formula	symmetry	system	functional	remark	result
pyrite-type PdSe2	-	(110) face, 8.8 Å thick film	DFT-PBE	-	density of states within about 0.2 eV of the Fermi energy 0.571 states/eV per atom
ScCoSn	#69	(110) face, 6.8 Å thick film	DFT-PBEsol	-	surface energy σ 1.33 J/m2
Cd6S5Te	#1	-	BLYP+D3	-	electron effective mass m* 0.10 mₑ
NbTa3Si4	#25	-	DFT-PBE	-	cell volume per atom 16.1 Å³ per atom
AuCuIn	#63	-	PBE+D3(BJ)	-	calculated energy gap 0.00 eV
Mg2GeSiN4	#7	Si_Ge^0 defect, 32-atom simulation cell	DFT-HSE06	-	calculated widest DOS gap near the Fermi level EF 4.834 eV; calculated energy separation between the highest filled and lowest empty states 4.834 eV
GaAlN2	#156	(11-20) face, 7.9 Å thick film	PET-OMAD-S (machine-learned potential)	-	surface energy σ 2.08 J/m2
MnInV2O8	C2/m	-	DFT (LDA)	-	largest atomic spin magnetic moment 3.322 μ_B
Bi3SbTe6	#8	2D slab, 1 monolayer	PBE+D3(BJ)	-	ionisation energy 5.23 eV
Sn2Pt2S7Se	#8	-	r2SCAN+D3(BJ)	-	cell volume per atom 21.7 Å³ per atom
FeB-type TiSi	#62	(010) face, 5.5 Å thick film	DFT-PBE	-	mean nearest-neighbour (NN) spacing 2.451 Å; slab thickness between the outermost nuclei 3.896 Å; closest atom–atom distance 2.377 Å
GaAl3As3Sb	Cm	(010) surface, 6.1 Å film	DFT (LDA)	doubtful: the gap is so narrow that the bands may be crossed or inverted	calculated energy gap 0.10 eV